Computed values

When cubic intermetallic YPb<sub>3</sub> (Pm-3m, no. 221) is calculated with DFT-r2SCAN, the V<sub>zz</sub>(Y) is 0.00 ×10²¹ V/m², the V<sub>zz</sub>(Pb) is 36.6 ×10²¹ V/m² and the Pb-site field-gradient asymmetry parameter is 0.00. We ran DFT-r2SCAN on Ba2Pt4InSn3 (P-4m2) and found that its ε<sub>1</sub> at 633 nm is -8.5 and its Im(ε) at 633 nm is 17.